Formula, Symmetry, Theory, Density of states within about 0.2 eV of the Fermi level [states/eV per atom], Mean Fermi velocity [10⁵ m/s], Shear modulus (Hill average) [GPa], Young's modulus (Hill average) [GPa], Elastic constant C11 [GPa], Elastic constant C12 [GPa], lab value
platinum, Fm-3m, DFT-PBE, 1.872, 4.141, 63.29, 175.1, 313.6, 218.0, "shear modulus = 62 GPa, Young's modulus = 167 GPa (thin rod), C11 = 347 GPa (cubic, single crystal, 298 K), C12 = 251 GPa (fcc)"